At the GGA-PBE level, Ti2Fe4SnC (space group P4/mmm, no. 123) (-2.4% biaxial strain parallel to (100)) (remark: doubtful: it includes the strain energy of another functional's geometry) shows a strain energy of 45.30 meV/atom. At the GFN1-xTB (tight binding) level, AlGa3O6 (space group R3, no. 146) (-2% biaxial strain parallel to (0001)) shows a strain energy of 8.083 meV/atom and an average in-plane normal stress (+ tensile, − compressive) of -6.460 GPa. According to GGA-PBE, Pb3Si5 (space group Pmm2) (-1% biaxial strain in the (001) plane) (remark: doubtful) has a strain energy of 1.238 meV/atom. According to LDA, marcasite FeS2 (space group Pnnm) (-1% biaxial strain in the (001) plane) has a strain energy of 3.451 meV/atom and an average in-plane normal stress (+ tensile, − compressive) of -4.222 GPa. At the GFN1-xTB (tight binding) level, Ga3PAs2 (space group Cm, no. 8) (uniaxial [010] strain of +2%) shows a strain energy of 2.267 meV/atom and a uniaxial tensile stress (negative in compression) of 1.566 GPa. At the SevenNet-l3i5 (machine-learned potential) level, Pb4SnSe5 (space group I4/mmm, no. 139) (+2.4% biaxial strain parallel to (001), zero out-of-plane strain) shows a strain energy of 11.77 meV/atom and an average in-plane normal stress (+ tensile, − compressive) of 2.475 GPa. According to CHGNet 0.3.0+D3(BJ) (machine-learned potential), WS2 (space group P6_3/mmc, no. 194) (-2% biaxial strain parallel to (0001)) has a strain energy of 10.37 meV/atom and an average in-plane normal stress (+ tensile, − compressive) of -4.437 GPa. At the Stillinger-Weber (force field) level, CdZnSeTe (space group R3m, no. 160) (-3.6% biaxial strain parallel to (10-10), zero out-of-plane strain) shows a strain energy of 32.49 meV/atom and an average in-plane normal stress (+ tensile, − compressive) of -5.619 GPa. According to GGA-PBE, Nb2WTiO8 (space group Pm) (+0.8% biaxial strain in the (001) plane) (remark: doubtful) has a strain energy of 1.125 meV/atom. At the LDA+U level, Pb2ZrTiO6 (space group Pmm2, no. 25) (+1% biaxial strain parallel to (010)) shows a strain energy of 2.037 meV/atom and an average in-plane normal stress (+ tensile, − compressive) of 2.403 GPa. According to PET-OMAD-S (machine-learned potential), Sn2PO4Cl (space group Ama2, no. 40) (-0.8% biaxial strain parallel to (001)) has a strain energy of 0.609 meV/atom and an average in-plane normal stress (+ tensile, − compressive) of -0.707 GPa. According to PET-OMAD-S (machine-learned potential), Al6SiGe (space group P-6m2, no. 187) (uniaxial [1-100] strain of +1.5%) has a strain energy of 0.623 meV/atom and a uniaxial tensile stress (negative in compression) of 0.789 GPa. According to rigid-ion Morse (force field), MgZn2O3 (space group Cmc2_1, no. 36) (+1% biaxial strain parallel to (010)) has a strain energy of 1.058 meV/atom and an average in-plane normal stress (+ tensile, − compressive) of 1.448 GPa. According to MACE-MPA-0 (machine-learned potential), ZnAl2P2I2 (space group C2, no. 5) (+1% biaxial strain parallel to (001)) has a strain energy of 0.987 meV/atom and an average in-plane normal stress (+ tensile, − compressive) of 0.535 GPa. According to HSE, Li2NiMn3O8 (space group R-3m, no. 166) (-1% biaxial strain parallel to (0001)) (remark: not the ground state; doubtful: it includes the strain energy of another functional's geometry) has a strain energy of -2.618 meV/atom. According to r²SCAN, Ag3Sb (space group Pmm2, no. 25) (uniaxial [001] strain of +2%) (remark: doubtful) has a strain energy of 0.978 meV/atom.